Simulation summary

a (112̄0)-oriented NaGdSe₂ surface in R3̄m, no. 166 (film 4.1 angstroms in thickness) was studied in MACE-MPA-0 (machine-learned potential), where its surface energy γ equals 0.60 J/m2.

a (110)-oriented HfRu₂Ge surface in Fm3̄m, no. 225 (film 4.4 angstroms in thickness) was studied in GGA-PBEsol, where its surface energy γ equals 2.12 J/m2.

The (101) surface of VMo2B2 in P4/mbm (5.5 Å film) was studied in DFT-LDA (remark: doubtful: it includes the strain energy of another functional's geometry), where its surface energy γ equals 4.07 J/m2.

Within r²SCAN, a (010)-oriented ZrTi₄Mn surface in C2/m, no. 12 (film 8.9 angstroms in thickness) is found to have a surface energy γ of 1.99 J/m2.

a (111)-oriented Ba₆Sr₂Pd surface in Fm3̄m, no. 225 (film 14.4 angstroms in thickness) was studied in r²SCAN+SOC, where its surface energy γ equals 0.28 J/m2.

Within GGA-PBEsol, the (110) surface of Zr2NbAg in P4/mmm (4.8 Å film) is found to have a surface energy γ of 1.70 J/m2.

a (100)-oriented CaZn₂AlSi surface in I4̄m2, no. 119 (film 4.0 angstroms in thickness) was studied in r²SCAN+rVV10, where its surface energy γ equals 1.12 J/m2.

a (112̄0)-oriented LiAuC₂ surface in P6̄m2, no. 187 (film 16.9 angstroms in thickness) was studied in HISS+SOC (remark: doubtful: it includes the strain energy of another functional's geometry), where its surface energy γ equals 0.26 J/m2.

Within r²SCAN, a (112̄0)-oriented TlNiGaF₆ surface in P312, no. 149 (film 10.4 angstroms in thickness) is found to have a surface energy γ of 0.53 J/m2.

Within HSE, a (111)-oriented Zr₆In₂N surface in Fm3̄m, no. 225 (film 10.3 angstroms in thickness) (remark: doubtful: it includes the strain energy of another functional's geometry) is found to have a surface energy γ of 1.70 J/m2.

Within MS-PBEl, a (112̄0)-oriented Hf₂N₂Se surface in P6₃/mmc, no. 194 (film 3.6 angstroms in thickness) (remark: doubtful: it includes the strain energy of another functional's geometry) is found to have a surface energy γ of 1.14 J/m2.

The (010) surface of CrZrTaC3 in Imm2 (4.5 Å film) was studied in GGA-PBEsol, where its surface energy γ equals 1.60 J/m2.